Simulation summary

trigonal Sn2Sb2Se5 in P-3m1, neutral antisite selenium on the antimony sublattice (Se_{Sb}), 36-atom cell by r²SCAN+rVV10 => mean outward shift of the defect site's first shell of neighbours 0.099 Å, largest shift of a host atom 0.621 Å
tetragonal WRhPt14 in P4/mmm, neutral antisite tungsten on the platinum sublattice (W_{Pt}) (site 4 of 5), 32-atom cell by r²SCAN => mean outward shift of the defect site's first shell of neighbours -0.032 Å, largest shift of a host atom 0.097 Å